First-principles data

Ba3WO6 [R-3], -0.8% biaxial strain in the (0001) plane by DFT (r2SCAN) => lattice parameter along the a axis 10.24 angstrom, length of lattice vector c 12.16 angstrom, density 6.244 g/cm³, mean distance to the closest neighbouring atom 2.151 angstrom, d_min(W–first shell) 1.943 angstrom, longest W bond length in the first coordination shell 1.951 angstrom
orthorhombic BaSrMn₂O₅ [Pmc2₁, #26], in the ferromagnetic phase by TPSS => largest local magnetic moment (spin contribution) 3.536 Bohr magnetons